Computed values

tetragonal LiAcMgPt2 in I-4m2, #119; r2SCAN meta-GGA; highest zero-field quadrupole resonance frequency of the Mg nuclei: 0.325 MHz